Calculated properties

With LDA, we obtain for tetragonal AuRb3I2 (I4/mmm) an average electron effective mass of 0.54 m₀.

With PBEsol, we obtain for tetragonal CuNiTi (I4mm) a product of resistivity and electron mean free path in the ab plane of 12.08 10⁻¹⁶ Ω m² and a bulk resistivity × MFP, c direction of 16.95 10⁻¹⁶ Ω m².

Calculations on LaAgOSe (P4/nmm) (-2% uniaxial strain along [001]) with vdW-DF2 (remark: doubtful: the cell isn't fully relaxed) yield a softest optical mode frequency at q = 0 (negative if unstable) of 16.43 cm⁻¹.

Measurements on SiO2 (phase not stated) find a static permittivity of 3.9. Calculations on orthorhombic silica (Ibam) with r²SCAN yield a static dielectric constant ε_0 of 4.4.

With LDA, we obtain for tetragonal PbHgS2 (P-4m2) (at 1.5 GPa) (remark: without LO-TO splitting) a highest Γ-point phonon frequency of 268 cm⁻¹.

Calculations on tetragonal Na2GeN2 (I4/mmm) (under biaxial strain of -0.75% in the (100) plane) with HSEsol yield a calculated direct band gap of 1.612 eV, an E_strained − E_unstrained of 0.774 meV/atom and a half-trace of the in-plane stress tensor (compression negative) of -1.029 GPa.

Calculations on triclinic ordered Zn0.5Hg0.5C2N2Se1.5S0.5 (P1) with GW (G0W0@HSE06) yield a calculated direct band gap of 4.930 eV.

Calculations on tetragonal ordered PtNiGe0.5Si0.5 (P4mm) with PET-OMat-S (machine-learned potential) yield a softest optical mode frequency at q = 0 (negative if unstable) of 85.26 cm⁻¹.

Calculations on LaSiGe (P6/mmm) with MS2 yield a density of states within about 0.2 eV of the Fermi energy of 0.719 states/eV per atom.

With rVV10, we obtain for orthorhombic boron nitride (Fmm2) (+2.25% shear deformation between [001] and [100]) a softest optical mode frequency at q = 0 (negative if unstable) of 748.7 cm⁻¹.

Calculations on Cd4ZnS5 (I-4m2) with PET-OMAD-S (machine-learned potential) yield an average volume per atom of 23.5 Å³/atom.

With PBEsol, we obtain for trigonal WVCN (P3m1) (-0.8% uniaxial strain parallel to [11-20]) an average volume per atom of 9.4 Å³/atom.

With PBEsol, we obtain for rhombohedral B2NSb (R3m) (remark: without LO-TO splitting) a highest Γ-point phonon frequency of 1085 cm⁻¹.

Calculations on trigonal La2Ag2SiGa (P3m1) with r²SCAN yield a heat of formation of -0.55 eV per atom.

With rVV10, we obtain for monoclinic Pt2ZrS3Se3 (Cm) a calculated energy gap of 0.52 eV.

Calculations on tetragonal Ga3AsSb2 (P-4m2) with HSE06 yield a calculated energy gap of 0.64 eV.